Computed values

r2SCAN predicts that ZrInFeS3 [Cmcm] has an electronic density of states at the Fermi level N(EF) of 0.22 per eV per atom.
HSE06 predicts that ScLuRb2S4 [P-3m1] has a calculated bandgap energy of 2.97 eV.
HSE06 predicts that CoSr2BaO5 [I4/mcm] has a calculated minimum direct band gap of 1.82 eV.
r2SCAN predicts that LuPtP [P-6m2] has a 5d orbital population per Lu atom (occupied states) of 2.1, an occupied Lu 5d band center relative to the Fermi level of -3.49 eV, a 4f orbital population per Lu atom (occupied states) of 14, an occupied Lu 4f band center relative to the Fermi level of -5.21 eV, a 5d orbital population per Pt atom (occupied states) of 8.9 and an occupied Pt 5d band center relative to the Fermi level of -4.20 eV.
r2SCAN gives RhHf3 [P4/mmm] an electronic density of states at the Fermi level N(EF) of 0.94 per eV per atom.
r2SCAN predicts that La2O4 [Immm] has a 5d orbital population per La atom (occupied states) of 1.1, a mean energy of the filled lanthanum 5d states measured from the valence band edge of -2.39 eV, a 4f orbital population per La atom (occupied states) of 0.2, a mean energy of the filled lanthanum 4f states measured from the valence band edge of -1.57 eV, a 2p orbital population per O atom (occupied states) of 4.5 and a mean energy of the filled oxygen 2p states measured from the valence band edge of -2.37 eV.
r2SCAN predicts that VCr2Mn [F-43m] has a 3d orbital population per V atom (occupied states) of 3.9, an occupied V 3d band center relative to the Fermi level of -1.79 eV, a 3d orbital population per Cr atom (occupied states) of 5.1, an occupied Cr 3d band center relative to the Fermi level of -2.32 eV, a 3d orbital population per Mn atom (occupied states) of 5.7 and an occupied Mn 3d band center relative to the Fermi level of -2.82 eV.
r2SCAN gives AuMn2S4 [Fd-3m] a modulus of rigidity of 18.3 GPa, an E of 51.3 GPa, a Poisson ratio (ν) of 0.40, a crystal density of 5.50 g/cc, a hydrostatic bulk modulus of 86.1 GPa and an AU of 4.1.
r²SCAN+rVV10 gives AuY6Te5 [C2/m] a mean Bader effective charge QB of Y of 1.71 e, a mean Bader effective charge QB of Au of -2.78 e and a mean Bader effective charge QB of Te of -1.50 e.
r²SCAN+rVV10 predicts that B4P2Br4 [P2_1/c] has a 2p orbital population per B atom (occupied states) of 2.3, a 3p orbital population per P atom (occupied states) of 2.9, a 4p orbital population per Br atom (occupied states) of 5.2 and a mean energy of the filled bromine 4p states measured from the valence band edge of -2.13 eV.
r2SCAN gives Sn2Ni2Hf [P4/nmm] an imaginary part of the interband dielectric function at 0.5 eV of 38, an imaginary part of the interband dielectric function at 0.75 eV of 34, an imaginary part of the interband dielectric function at 1 eV of 32, an imaginary part of the interband dielectric function at 1.25 eV of 25, an imaginary part of the interband dielectric function at 1.5 eV of 25 and an imaginary part of the interband dielectric function at 2 eV of 23.
r²SCAN + spin-orbit coupling predicts that M-type LuTaO4 [C2/c] has a bandgap (r2SCAN, SOC included) of 4.58 eV.
r²SCAN shifted to the HSE06 gap predicts that PtNa2RbF8 [P2/m] has a calculated onset energy in excess of the band gap Eg of 0.06 eV, a direct absorption edge (α = 10 μm⁻¹) of 4.86 eV, a direct contribution to the absorption coefficient at 589 nm of 0.00 per μm and a limiting efficiency of a 0.5-micrometre-thick solar cell based on the direct absorption spectrum of 5.1 %.
r²SCAN+rVV10 gives In3KCl6 [P2_1/c] an electron effective mass along the b axis of 3.0 m0, an electron effective mass at 9° from c* of 4.0 m0 and a conduction-band effective mass at 9° from the a axis of 7.3 m0.
r2SCAN predicts that ordered AuSb0.5As0.5 [R-3m] has a CIELAB lightness L* of 90, a CIE a* of 4, a CIELAB b* of 1 and a C*ab of 4.
r2SCAN gives Zr4N [Cmce] a modulus of rigidity of 63.6 GPa, an E of 162 GPa, a Poisson ratio (ν) of 0.27, a crystal density of 6.44 g/cc, a hydrostatic bulk modulus of 117 GPa and an AU of 0.48.